Simulation summary

hybrid DFT (HSE06) run on A15 Mo3Si [Pm-3n], Rh substituting for Mo, 1 in 24 finished: near-Fermi-level density of states (DOS, window half-width ≈ 0.4 eV) = 0.416 states/eV per atom
hybrid DFT (HSE06) run on Ti4PdS8 [C2/m, monoclinic], chlorine replacing sulfur (site 1 of 3), 1/16 substitution finished: near-Fermi-level density of states (DOS, window half-width ≈ 0.4 eV) = 0.278 states/eV per atom
optB88-vdW run on GaAl2N2As [P1, triclinic] finished: near-Fermi-level density of states (DOS, window half-width ≈ 0.4 eV) = 0.065 states/eV per atom
r2SCAN+rVV10 run on ScRhNi2B [P4/mmm, tetragonal], neutral vacant rhodium site, 30-atom simulation cell finished: near-Fermi-level density of states (DOS, window half-width ≈ 0.4 eV) = 0.441 states/eV per atom
MGGAC run on SrYCr2O8 [I-4m2] finished: near-Fermi-level density of states (DOS, window half-width ≈ 0.4 eV) = 0.307 states/eV per atom, spin polarization near EF = 97.12 %, largest local spin magnetic moment μ_spin = 0.524 μ_B
GAM run on SrY2Sn9 [P4/mmm], Sc substituting for Y, 1 in 4 finished: near-Fermi-level density of states (DOS, window half-width ≈ 0.4 eV) = 0.502 states/eV per atom
DFT-PBEsol run on ZrMoO4 [Cmmm], neutral Mo vacancy, 24-atom cell finished: near-Fermi-level density of states (DOS, window half-width ≈ 0.4 eV) = 0.249 states/eV per atom, spin polarization near EF = 51.07 %, total magnetization of the cell = 1.993 μ_B, largest local spin magnetic moment μ_spin = 0.963 μ_B
r2SCAN+D3(BJ) run on TaWS4 [P-6m2] finished: near-Fermi-level density of states (DOS, window half-width ≈ 0.4 eV) = 0.334 states/eV per atom
HSE12s run on PtCu6 [R-3m, rhombohedral] finished: near-Fermi-level density of states (DOS, window half-width ≈ 0.4 eV) = 0.217 states/eV per atom
r2SCAN+rVV10 run on La3Co3Sb [P63/m], Bi substituting for Sb, 1 in 4 (remark: doubtful: the cells may differ in a second way, such as a distortion that only some of them made, so their differences needn't come from the stated change) finished: near-Fermi-level density of states (DOS, window half-width ≈ 0.4 eV) = 0.841 states/eV per atom, spin polarization near EF = -34.94 %, total magnetization of the cell = 10.85 μ_B, largest local spin magnetic moment μ_spin = 1.679 μ_B
DFT-PBEsol run on ScIr3B2 [P6/mmm, hexagonal], magnesium replacing scandium, 25% Mg doping (remark: doubtful: the cells may differ in a second way, such as a distortion that only some of them made, so their differences needn't come from the stated change) finished: near-Fermi-level density of states (DOS, window half-width ≈ 0.4 eV) = 0.329 states/eV per atom
DFT (r2SCAN) run on Hf3Zr3NiSb2 [P31m, trigonal] finished: near-Fermi-level density of states (DOS, window half-width ≈ 0.4 eV) = 0.653 states/eV per atom
r2SCAN+D3(BJ)-ATM run on CaLa4Te5 [I4/m, tetragonal] finished: near-Fermi-level density of states (DOS, window half-width ≈ 0.4 eV) = 0.582 states/eV per atom
DFT-PBEsol run on Ta2MoN3 [Pmc2_1, orthorhombic] finished: near-Fermi-level density of states (DOS, window half-width ≈ 0.4 eV) = 0.410 states/eV per atom, Voigt–Reuss–Hill shear modulus = 134.9 GPa, E_Hill = 354.9 GPa, VRH Poisson's ratio = 0.316, polycrystalline longitudinal elastic wave velocity vl = 6.319 km/s, isotropic aggregate VS = 3.278 km/s
DFT-PBEsol run on NbW4Mo [C2/m, monoclinic] finished: near-Fermi-level density of states (DOS, window half-width ≈ 0.4 eV) = 0.450 states/eV per atom
DFT-PBEsol run on Ba3LaO4 [P-1], Cl substituting for O (next to 4 Ba and 2 La), 1 in 16 finished: near-Fermi-level density of states (DOS, window half-width ≈ 0.4 eV) = 0.270 states/eV per atom
DFT (r2SCAN) run on Pd3CuZn2 [P4/mmm], neutral Cu vacancy, 24-atom cell finished: near-Fermi-level density of states (DOS, window half-width ≈ 0.4 eV) = 0.272 states/eV per atom
r2SCAN+rVV10+SOC run on CaNiSi2 [C2/c, monoclinic], arsenic replacing silicon (4-fold site), 1/16 substitution finished: near-Fermi-level density of states (DOS, window half-width ≈ 0.4 eV) = 0.378 states/eV per atom
hybrid DFT (HSE06) run on Hf5In3 [Cmmm, orthorhombic], neutral boron at an interstitial site, 32-atom simulation cell finished: near-Fermi-level density of states (DOS, window half-width ≈ 0.4 eV) = 0.559 states/eV per atom
hybrid DFT (HSE06) run on Y4CNSe2 [P2/m], S substituting for N, 1 in 4 finished: near-Fermi-level density of states (DOS, window half-width ≈ 0.4 eV) = 0.239 states/eV per atom
r2SCAN+D3(BJ) run on Ca2Zn7In [C222, orthorhombic] finished: near-Fermi-level density of states (DOS, window half-width ≈ 0.4 eV) = 0.398 states/eV per atom
HSE06+D3(BJ) run on Ti2Mo2S7Te [P3m1, trigonal], zirconium replacing titanium (3-fold site), 1/8 substitution finished: near-Fermi-level density of states (DOS, window half-width ≈ 0.4 eV) = 0.197 states/eV per atom, spin polarization near EF = 28.63 %, total magnetization of the cell = 3.051 μ_B, largest local spin magnetic moment μ_spin = 0.548 μ_B
DFT-PBEsol run on CrFe3Sb4 [P-3m1, trigonal], bismuth replacing antimony (next to 3 Cr and 3 Fe), 1/16 substitution finished: near-Fermi-level density of states (DOS, window half-width ≈ 0.4 eV) = 0.959 states/eV per atom, spin polarization near EF = -18.57 %, total magnetization of the cell = 20.94 μ_B, largest local spin magnetic moment μ_spin = 2.615 μ_B
hybrid DFT (HSE06) run on KCu4S3 [P4/mmm, tetragonal], neutral vacant potassium site, 32-atom simulation cell finished: near-Fermi-level density of states (DOS, window half-width ≈ 0.4 eV) = 0.412 states/eV per atom
vdW-DF-cx run on Cu3AsS4 [P-43m, cubic] finished: near-Fermi-level density of states (DOS, window half-width ≈ 0.4 eV) = 0.372 states/eV per atom
hybrid DFT (HSE06) run on Ba2Ag4SbAs3 [C222, orthorhombic], germanium replacing arsenic (5-fold site), 1/9 substitution finished: near-Fermi-level density of states (DOS, window half-width ≈ 0.4 eV) = 0.277 states/eV per atom
WC run on L12 NbIr3, scandium replacing niobium, 1/8 substitution finished: near-Fermi-level density of states (DOS, window half-width ≈ 0.4 eV) = 0.508 states/eV per atom
MS1 run on Ti2TaNbC4 [I4/mmm, tetragonal] finished: near-Fermi-level density of states (DOS, window half-width ≈ 0.4 eV) = 0.281 states/eV per atom
hybrid DFT (HSE06) run on La2Pd4GaAl3 [C222, orthorhombic], neutral vacant palladium site (site 1 of 3), 30-atom simulation cell finished: near-Fermi-level density of states (DOS, window half-width ≈ 0.4 eV) = 0.481 states/eV per atom
DFT (r2SCAN) run on Sr2InAu3Ge4 [P-4m2, tetragonal] finished: near-Fermi-level density of states (DOS, window half-width ≈ 0.4 eV) = 0.287 states/eV per atom
DFT-PBEsol run on BaSr3Zn2 [P4mm], La substituting for Sr (13-fold site), 1 in 12 finished: near-Fermi-level density of states (DOS, window half-width ≈ 0.4 eV) = 0.895 states/eV per atom
DFT (r2SCAN) run on Ni3Ti-type TiPt3, hafnium replacing titanium (site 2 of 2), 1/8 substitution finished: near-Fermi-level density of states (DOS, window half-width ≈ 0.4 eV) = 0.453 states/eV per atom